Simulation summary

According to rev-vdW-DF2, WI4 adsorbed on Si-terminated tetragonal WSi2(112) (remark: the surface itself rearranges; some starts fell apart, so it may be short-lived) has a minimum bond length from adsorbed-species tungsten to surface silicon of 2.46 Å, a shortest W_ads–W_surf distance of 2.55 Å, a minimum bond length from adsorbed-species iodine to surface silicon of 2.62 Å and a longest W–I bond in the adsorbed species of 3.13 Å.